Simulation summary

* oxygen interstitial impurity at the Σ75 asymmetric boundary in bcc molybdenum ((3 -4 0)/(2 -11 10), 52.2° misorientation), 142 sites prescreened with a machine-learned potential, this one at rank 104 from the most stable, 0.67 solute atoms per square nanometre: RPBE (remark: not checked against measurements) E_seg relative to the most stable site in bulk Mo (negative if bound) -0.92 eV